DFT results

compound, symmetry, system, theory, result
trigonal ZnHg2Be3S6, "P3m1, no. 156", "(0001) biaxial strain, ε = -1.2%", sX-LDA, "computed direct gap Eg,dir 0.808 eV; strain energy 2.723 meV per atom; mean biaxial stress (tension positive) -1.696 GPa"
triclinic AlInLi2SeS3, "P1, no. 1", "(001) biaxial strain, ε = -1.6%", DFT-PBEsol, strain energy 1.377 meV per atom; mean biaxial stress (tension positive) -0.650 GPa
cubic Fe4YMg, "F-43m, no. 216", -, HSE12s, DOS within ~0.2 eV of EF 0.593 states/eV per atom; spin polarization near the Fermi level -43.03 %; max. atomic spin moment ms 3.385 Bohr magnetons
rhombohedral Al2GaBP4, "R3m, no. 160", "(0001) biaxial strain, ε = -1.2%", PET-OMat-S (machine-learned potential), strain energy 3.151 meV per atom; mean biaxial stress (tension positive) -2.305 GPa
orthorhombic ordered Mg0.5Zn0.5Te, "Pmn2_1, no. 31", -, DFT-PBEsol, formation energy -0.6 eV/atom
orthorhombic Sn2TlMn3Ti6, "Cmmm, no. 65", -, hybrid DFT (HSE06), V/N 16 Å3/atom
monoclinic AlB3Sb4, "Cm, no. 8", -, PET-OMat-S (machine-learned potential), formation energy 0.4 eV/atom
tetragonal Ba2SH2, "I4/mmm, no. 139", -, N12, elastic stiffness constant C13 20.21 GPa; elastic stiffness constant C33 76.03 GPa; elastic stiffness constant C44 7.27 GPa; Voigt-Reuss-Hill Poisson ratio ν_VRH 0.330; longitudinal wave velocity of the polycrystalline aggregate 3.548 km/s; S-wave velocity of the polycrystalline material 1.787 km/s